{"compound": "AgBaGdS3", "space_group": "Cmcm", "method": "hybrid DFT (HSE06)", "calculated min. direct gap [eV]": 2.81}
{"compound": "Rb2(SH)I", "space_group": "P21/m", "method": "hybrid DFT (HSE06)", "calculated min. direct gap [eV]": 4.53, "calculated SOC-corrected band gap [eV]": 4.43, "calculated direct gap E_g,dir with spin-orbit coupling included [eV]": 4.43}
{"compound": "Ga2GeTe4", "space_group": "I-4", "method": "hybrid DFT (HSE06)", "calculated min. direct gap [eV]": 1.62, "calculated SOC-corrected band gap [eV]": 0.59, "calculated direct gap E_g,dir with spin-orbit coupling included [eV]": 1.51}
{"compound": "Bi2Se2S", "space_group": "R3m", "method": "hybrid DFT (HSE06)", "calculated min. direct gap [eV]": 1.11, "calculated SOC-corrected band gap [eV]": 0.38, "calculated direct gap E_g,dir with spin-orbit coupling included [eV]": 0.38}
{"compound": "K2P2Th", "space_group": "P-3m1", "method": "hybrid DFT (HSE06)", "calculated min. direct gap [eV]": 1.93, "calculated SOC-corrected band gap [eV]": 1.67, "calculated direct gap E_g,dir with spin-orbit coupling included [eV]": 1.91}
{"compound": "Cs2GdI6Na", "space_group": "Fm-3m", "method": "hybrid DFT (HSE06)", "calculated min. direct gap [eV]": 3.95, "calculated SOC-corrected band gap [eV]": 3.60}
{"compound": "EuO9Ra3Ta2", "space_group": "P-3m1", "method": "hybrid DFT (HSE06)", "calculated min. direct gap [eV]": 1.02}
{"compound": "CaSiP2", "space_group": "I-42d", "method": "hybrid DFT (HSE06)", "calculated min. direct gap [eV]": 2.26, "calculated SOC-corrected band gap [eV]": 2.05}
{"compound": "LaAuTe2", "space_group": "Pm", "method": "hybrid DFT (HSE06)", "calculated min. direct gap [eV]": 0.87, "calculated SOC-corrected band gap [eV]": 0.46, "calculated direct gap E_g,dir with spin-orbit coupling included [eV]": 0.71}
{"compound": "Cl2F4Tl2W", "space_group": "C2/m", "method": "hybrid DFT (HSE06)", "calculated min. direct gap [eV]": 2.53}
{"compound": "RuC4O4F6", "space_group": "P-1", "method": "hybrid DFT (HSE06)", "calculated min. direct gap [eV]": 2.11}
{"compound": "Br8HgTl6", "space_group": "R-3", "method": "hybrid DFT (HSE06)", "calculated min. direct gap [eV]": 2.81, "calculated SOC-corrected band gap [eV]": 2.55, "calculated direct gap E_g,dir with spin-orbit coupling included [eV]": 2.73}
{"compound": "C8HKN4O2", "space_group": "P2_1/c", "method": "r2SCAN+rVV10", "calculated min. direct gap [eV]": 1.72}
{"compound": "Rb2PbBr6", "space_group": "Fm-3m", "method": "hybrid DFT (HSE06)", "calculated min. direct gap [eV]": 0.99, "calculated SOC-corrected band gap [eV]": 0.92, "calculated direct gap E_g,dir with spin-orbit coupling included [eV]": 0.92}
{"compound": "CsF6NaSi", "space_group": "P312", "method": "hybrid DFT (HSE06)", "calculated min. direct gap [eV]": 8.73, "calculated SOC-corrected band gap [eV]": 8.72}
{"compound": "C2FeLi6NiO14P2", "space_group": "Pm", "method": "hybrid DFT (HSE06)", "calculated min. direct gap [eV]": 3.46}
{"compound": "Cl5HPd", "space_group": "Cm", "method": "hybrid DFT (HSE06)", "calculated min. direct gap [eV]": 1.15, "calculated SOC-corrected band gap [eV]": 0.71, "calculated direct gap E_g,dir with spin-orbit coupling included [eV]": 1.15}
{"compound": "Ac(OH)2Cl", "space_group": "Pnma", "method": "DFT (r2SCAN)", "calculated min. direct gap [eV]": 5.59, "calculated SOC-corrected band gap [eV]": 5.52}
{"compound": "C12H16O7", "space_group": "P-1", "method": "r2SCAN+rVV10", "calculated min. direct gap [eV]": 3.80}
{"compound": "ordered KMg0.5Cd0.5As", "space_group": "P-4m2", "method": "hybrid DFT (HSE06)", "calculated min. direct gap [eV]": 1.33, "calculated SOC-corrected band gap [eV]": 1.21}
{"compound": "orthorhombic ZnSb", "space_group": "Pbca", "method": "hybrid DFT (HSE06)", "calculated min. direct gap [eV]": 0.68, "calculated SOC-corrected band gap [eV]": 0.44, "calculated direct gap E_g,dir with spin-orbit coupling included [eV]": 0.57, "lab value": "band gap = 0.56 eV"}
{"compound": "C12H10Cl2N2O2", "space_group": "P-1", "method": "hybrid DFT (HSE06)", "calculated min. direct gap [eV]": 4.38, "calculated SOC-corrected band gap [eV]": 4.38}
{"compound": "spinel Ga2MnO4", "method": "GW (G0W0 from r2SCAN)", "calculated min. direct gap [eV]": 3.48, "calculated SOC-corrected band gap [eV]": 3.47, "renormalisation factor Z at the valence-band maximum": 0.75, "quasiparticle residue at the bottom of the conduction band": 0.84}
{"compound": "C6H14ClNO5", "space_group": "P21", "method": "r2SCAN+rVV10", "calculated min. direct gap [eV]": 6.20}